elementary step SiFI₂* → SiFI* + I* on the Si-terminated (210) surface of HfSi (cell with b < c < a) by r2SCAN+rVV10//rev-vdW-DF2 (remark: not checked against measurements) => reaction energy (each species adsorbed separately) -0.02 eV
SiH₃CH₃* → CH₃* + SiH₃* on C54-TiSi₂(111) (Si-terminated) with 5.9 I/nm² preadsorbed, slab area 1.36 × 10⁻¹⁴ cm² per cell by RPBE//rev-vdW-DF2 (remark: not checked against measurements; the surface itself rearranges; the layer has a lower arrangement that the search missed) => reaction energy (each species adsorbed separately) 0.74 eV
SiH₃CH₃* → SiH₂CH₃* + H* on Co/Si-terminated CoSi(100) with 1.9 EtCp/nm² preadsorbed, slab area 1.56 × 10⁻¹⁴ cm² per cell by optB88-vdW//rev-vdW-DF2 (remark: not checked against measurements; it may split as it lands) => reaction energy (each species adsorbed separately) -0.25 eV
reaction Co(Cp)* + H* → Co* + CpH* on Co/Si-terminated CoSi2(110) by r2SCAN+rVV10//rev-vdW-DF2 (remark: this method puts whole depositions too far uphill) => reaction energy (each species adsorbed separately) -0.63 eV
CH₃CH₂OH* dissociation into CH₂CH₂OH* + H* on the Ru(0001) surface at an acac coverage of 2.5 nm⁻², 1.59 nm² cell, acac: acetylacetonate by optB88-vdW//rev-vdW-DF2 (remark: not checked against measurements) => reaction energy (each species adsorbed separately) 0.23 eV
process Hf(NH₂)I₃(a) → Hf(HI)(NH)I₂(a) at the Hf/N-terminated HfN(100) surface by r2SCAN+rVV10//rev-vdW-DF2 (remark: this method puts whole depositions too far uphill) => reaction energy (each species adsorbed separately) 2.50 eV
(101̄0)-oriented AlN functionalized with a single NH₂ at every surface Al site and a single H at every surface N site, reaction N-H* + ZrCl4 → N-ZrCl3* + HCl (first ligand exchange), simulation box cross-sectional area: 0.93 nm2 by rev-vdW-DF2//r2SCAN+rVV10 (remark: not checked against measurements; other bonds change too) => reaction energy (from the separated reactants to the separated products) -0.39 eV, reaction energy (from the separated reactants to the adsorbed products, before desorption) -1.97 eV, desorption energy of the gaseous product 1.58 eV
amorphous Si2N2O with 1.7 NH2, 3.4 OH and 3.4 NH per nm², etch step (*O)Si(OH)3 + H2O(g) → *OH + Si(OH)4(g) (H2O breaking the last Si-O back bond; once the site has reacted with 2 H2O), at the Si that starts bonded to O at 1.62, O at 1.62, O at 1.63 and O at 1.63 Å, whose 1.62 Å bond breaks, 1.18 nm² cell by HSE06-D3(BJ)//r2SCAN+rVV10 (remark: not checked against measurements; its edge-sharing tetrahedra may be unusually reactive; one patch of a glass that a learned potential made; one site of one small amorphous model; the surface is metastable, as it has a lower form) => reaction energy (from the separated reactants to the separated products) 0.95 eV, reaction energy (from the separated reactants to the adsorbed products, before desorption) -0.14 eV, desorption energy of the gaseous product 1.09 eV
reaction C2H2* → 2 CH* on Ru/Si-terminated CsCl-type RuSi(110) precovered with 14.4 Si per nm², slab area 0.97 × 10⁻¹⁴ cm² per cell by r2SCAN+rVV10//rev-vdW-DF2 (remark: not checked against measurements; the surface itself rearranges; an adsorbed state may be short-lived) => reaction energy (each species adsorbed separately) -0.97 eV
the reaction AlI2* + NiCl2* → AlClI2* + NiCl* on Al-terminated Ni2Al3(10-11) by optB88-vdW//rev-vdW-DF2 (remark: this method puts whole depositions too far uphill) => reaction energy (each species adsorbed separately) -0.34 eV
surface reaction SiBrI₃* → SiI₃* + Br* over ZrSi₂(021), Si-terminated, axes c < a < b by r2SCAN+rVV10//rev-vdW-DF2 (remark: not checked against measurements; an adsorbed state has a lower form, perhaps behind a barrier) => reaction energy (each species adsorbed separately) -2.01 eV
β-Ga₂O₃(010) carrying OH groups at 5.8 per nm² terminal and 5.8 per nm² bridging, reaction O-H* + SiH2Cl2 → O-SiH2Cl* + HCl (first ligand exchange), simulation box cross-sectional area: 1.37 nm2 by r2SCAN+rVV10 (remark: not checked against measurements) => reaction energy (from the separated reactants to the separated products, at the best site found) -0.55 eV
the reaction Ir(cyclo[CCHCHCHCH])(cod)* → Ir(cod)* + cyclo[CCHCHCHCH]* on Ir(100), cod: 1,5-cyclooctadiene by optB88-vdW//rev-vdW-DF2 (remark: this method puts whole depositions too far uphill; an adsorbate's ring lies on the surface, and has nearly left its metal) => reaction energy (each species adsorbed separately) 0.23 eV
reaction Al(CH3CH(CH2)CH3)I2* → AlI2* + CH3CH(CH2)CH3* on Al/Cu-terminated η2-CuAl(001) (axes b < c < a) by r2SCAN+rVV10//rev-vdW-DF2 (remark: this method puts whole depositions too far uphill) => reaction energy (each species adsorbed separately) 0.23 eV
reaction Si(CH3)2(OCH(CH2N(CH3)2)(CH3))* → Si(CH3)(OCH(CH2N(CH3)2)(CH3))* + CH3* on Ni(111) by optB88-vdW//rev-vdW-DF2 (remark: not checked against measurements) => reaction energy (each species adsorbed separately) 0.02 eV
SiClF₃* dissociation into SiF₃* and Cl* on the Si-terminated (112) surface of tetragonal WSi₂ with 9.6 preadsorbed F atoms per nm², slab area 1.24 × 10⁻¹⁴ cm² per cell by r2SCAN+rVV10//rev-vdW-DF2 (remark: not checked against measurements; the surface itself rearranges; the layer rearranges into a higher form than its reference, and a lower one may exist; an adsorbed state may be short-lived; may include a further rebuilding of the surface) => reaction energy (each species adsorbed separately) 0.38 eV
the reaction Al(iPr-amd)(CH3)2* → Al(iPr-amd)(CH3)* + CH3* on Al-terminated NiAl(100), iPr-amd: N,N'-diisopropylacetamidinate by rev-vdW-DF2 (remark: this method puts whole depositions too far uphill) => reaction energy (each species adsorbed separately) -0.80 eV
the reaction ZrCpCl3* + AlH3* → ZrCpCl2* + AlH3Cl* on Al-terminated D023-ZrAl3(110) by RPBE//rev-vdW-DF2 (remark: this method puts whole depositions too far uphill) => reaction energy (each species adsorbed separately) -0.29 eV
amorphous Si₃N₄ functionalized with NH₂ (4.3/nm²) and NH (4.3/nm²), etch step (*N)2SiF2 + HF(g) + HF(g) → (*N)SiF3 + *NH + HF(g) (HF breaking the Si-N back bond, with a second HF as the proton's relay; once the site has reacted with 1 HF), 1.16 nm² slab cell, reaction at the Si with starting bonds of 1.59 and 1.60 Å to F and 1.71 and 1.73 Å to N, of which the 1.71 Å one is cleaved by rev-vdW-DF2//r2SCAN+rVV10 (remark: not checked against measurements; one patch of a glass that a learned potential made; one site of one small amorphous model; the surface is metastable, as it has a lower form) => reaction energy (from the separated reactants to the separated products, at the best site found) -1.33 eV
(101)-oriented alpha-cristobalite SiO₂ with a silanol number of 4.9 OH/nm2 (all single silanols), reaction O-Si(OEt)3* + O → O-Si(OEt)2(OCHMe)* + OH (hydrogen abstraction by a radical; following O-H* + Si(OEt)4 → O-Si(OEt)3* + EtOH; the grafted Si is bonded to one O of the surface), simulation box cross-sectional area: 1.63 nm2 by RPBE//r2SCAN+rVV10 (remark: not checked against measurements) => reaction energy (from the separated reactants to the separated products) -0.41 eV, reaction energy (from the separated reactants to the adsorbed products, before desorption) -0.56 eV, desorption energy of the gaseous product 0.15 eV
amorphous ZrO2, reaction Zr-O + H2S → Zr-SH + H-O of one molecule with one Zr-O bond, at one 2.13 Å bond picked as typical, with the attacked Zr bonded to 7 O, and the leaving O to 3 Zr at angles of 123° and 127° to the bond by r2SCAN+rVV10 (remark: this method missed its lab check on reaction energies; a learned potential made the glass; other bonds change too; the search is unsure in glasses with a metal; the molecule splits at another bond first; the attacked bond doesn't fully break) => reaction energy (from the free gas and the empty glass, negative if favourable) 0.60 eV
the reaction cyclo[CH2CH2CH2CH2CH2]* → cyclo[CH2CH2CH2CH2CH]* + H* on Si/Ti-terminated Ti5Si3(0001) by optB88-vdW//rev-vdW-DF2 (remark: not checked against measurements; the program warned about an electronic state) => reaction energy (each species adsorbed separately) -1.93 eV
amorphous MgSiO3, reaction Mg-O + NH3 → Mg-NH2 + H-O of one molecule with one Mg-O bond, at one 1.97 Å bond picked for a low transition state, with the attacked Mg bonded to 4 O, and the leaving O to 1 Si and 2 Mg at angles of 91° and 141° to the bond by rev-vdW-DF2 on r2SCAN+rVV10 geometries (remark: the same calculation in r2SCAN+rVV10 missed its lab check on reaction energies; a learned potential made the glass; other bonds change too; the search is unsure in glasses with a metal; the attacked bond doesn't fully break) => reaction energy (from the free gas and the empty glass, negative if favourable) 0.05 eV
surface decomposition of SiBr₂Cl* to SiBrCl* + Br* on the Si termination of Mo₅Si₃(110) by rev-vdW-DF2 (remark: not checked against measurements) => reaction energy (each species adsorbed separately) -1.00 eV
SiH₄* + I* → SiH₃* + HI* on Si-terminated tetragonal MoSi₂(112) at a precoverage of 5.6 I/nm², slab area 1.24 × 10⁻¹⁴ cm² per cell by optB88-vdW//rev-vdW-DF2 (remark: not checked against measurements; the surface itself rearranges; the layer rearranges into a higher form than its reference, and a lower one may exist; the search may have missed a lower arrangement of the layer) => reaction energy (each species adsorbed separately) 0.57 eV
decomposition of SiIN(C(CH₃)(NCH(CH₃)₂))(CH(CH₃)₂)* into SiN(C(CH₃)(NCH(CH₃)₂))(CH(CH₃)₂)* and I* on the Ni/Si termination of NiSi(010) (b < a < c axis convention) by r2SCAN+rVV10//rev-vdW-DF2 (remark: not checked against measurements; the surface itself rearranges) => reaction energy (each species adsorbed separately) -0.75 eV
the reaction HF* → F* + H* on Al-terminated RuAl(100) precovered with 14.9 F per nm², 1.07 nm² cell by RPBE//rev-vdW-DF2 (remark: not checked against measurements; the surface itself rearranges; the layer rearranges into a higher form than its reference, and a lower one may exist) => reaction energy (each species adsorbed separately) -0.31 eV
clean Si(001)-(2×1), reaction Bi (second layer) + Si (top layer) → Bi (top layer) + Si (second layer) (direct exchange between the top two layers; the two bonded atoms swap places directly, with no adatom or vacancy to help), slab model with a 2.36 nm² lateral cell by RPBE//r2SCAN+rVV10 (remark: not checked against measurements) => reaction energy -1.49 eV
amorphous phase of La₂Si₂O₇, reaction La-O + H2 → La-H + H-O of one molecule with one La-O bond, one typical reaction site, bond length 2.53 Å, first shell of the attacked La: 8 O, of the leaving O: 4 La at 93°, 103° and 111° to the bond by r2SCAN on r2SCAN+rVV10 geometries (remark: the same calculation in r2SCAN+rVV10 missed its lab check on reaction energies; a learned potential made the glass; other bonds change too; the search is unsure in glasses with a metal; counted from a lower form of the glass) => reaction energy (from the free gas and the empty glass, negative if favourable) 1.92 eV
step in which adsorbed CH₃C(O)₂CHC(O)O and adsorbed O react to give adsorbed CH₃C(O)₂CC(O)O and adsorbed OH on Rh(100) by rev-vdW-DF2 (remark: not checked against measurements) => reaction energy (each species adsorbed separately) 0.09 eV
amorphous GeS2, reaction S-S + NH3 → S-NH2 + H-S of one molecule with one S-S bond, at one 2.02 Å bond picked as typical, with the attacked S bonded to 1 S and 1 Ge, and the leaving S to 1 S and 1 Ge at an angle of 105° to the bond by r2SCAN+rVV10 (remark: this method missed its lab check on reaction energies; a learned potential made the glass) => reaction energy (from the free gas and the empty glass, negative if favourable) 0.36 eV
surface reaction CH₄* → CH₃* + H* over Si-terminated Mo₃Si(110) with a preadsorbed CH₃ density of 7.4 per nm², slab area 1.35 × 10⁻¹⁴ cm² per cell by RPBE//rev-vdW-DF2 (remark: not checked against measurements; the layer rearranges into a lower form than its reference; the layer has a lower arrangement that the search missed) => reaction energy (each species adsorbed separately) 1.58 eV